formula & space group & theory & remark & result \\
\hline
ordered Cd0.25Zn0.75S & P3m1, No. 156 & DFT-PBE & - & me* 0.16 m_0 \\
In3GaTe2Se2 & F222, No. 22 & optB88-vdW & doubtful: it includes the strain energy of another functional's geometry & E_f -0.36 eV/atom \\